We ran DD-r²SCAN on the V_{Hf}-V_{O} complex in monoclinic HfO2 (on the O site with 3 Hf neighbours at a mean 2.08 Å, net spin 1 μB at charge +1 and 0 μB at charge 0) (remark: such values missed their lab check) and found that its ΔE_rel at q = +1, initial geometry q = 0 is 1.60 eV, its S (q = +1, from the q = 0 geometry) is 66, its energy of the effective phonon mode at charge +1, 1D configuration coordinate for the +1/0 transition is 21 meV, its ΔE_rel at q = 0, initial geometry q = +1 is 1.70 eV, its S (q = 0, from the q = +1 geometry) is 54 and its energy of the effective phonon mode at charge 0, 1D configuration coordinate for the +1/0 transition is 28 meV.
We ran HSE06-D3(BJ)//r²SCAN+rVV10 with a CCSD(T) cluster correction on the etch step (*O)3SiF + HF(g) + H2O(g) → (*O)2SiF2 + *OH + H2O(g) (HF breaking the Si-O back bond, with H2O as the proton's relay; once the site has reacted with 1 HF) on α-quartz SiO2(0001) with a bare, siloxane-reconstructed surface (1.44 nm² cell) (remark: r2SCAN+rVV10 missed its lab check on barriers; a better way to the gas may need less) and found that its effective activation energy E_a,eff (largest rise from any state to any subsequent state, desorption included) is 0.99 eV.